## 180° domain wall on (010) in polar orthorhombic (Pca21) HfO₂, with the tetragonal pattern reversed and the polar layers in register, which is locally Pbca, strained across the polar axis by 0% along a and +3% along b
HSE06 on r2SCAN+rVV10 geometries results
remark: not checked against measurements
domain wall energy density: 5.9 mJ/m²
Em of the whole wall for one step, with O retained in its cation tetrahedron: 549.7 mJ/m²

## the 180° domain wall on (100) in polar orthorhombic (Pca21) ZrO2, with the tetragonal pattern kept and the polar layers shifted by half a cell, strained across the polar axis by 0% along a and -1.5% along b
r2SCAN results
remark: not checked against measurements
domain wall energy density: 382.8 mJ/m²
Em of the whole wall for one step, with O retained in its cation tetrahedron: 7.5 mJ/m²
polarization change across the domain wall, O staying in its cation tetrahedron: 109.1 μC/cm2